Crystal	System	Functional	Remark	Adsorption energy of the pre-reaction complex (negative if exothermic) [eV]	Energy of reaction (infinitely separated reactants to product) [eV]
hydrogen-passivated Ge(100)-2×1 surface with one hydrogen atom on each dimer atom	etch step (*Ge)2(*GeH)GeCl + HCl(g) → (*Ge)2GeCl2 + *GeH2 (HCl breaking the Ge-Ge dimer bond), cell area 1.28 nm²	HSE06-D3(BJ)//r2SCAN+rVV10 with a ωB97M-V cluster correction	not checked against measurements	-0.24	-0.12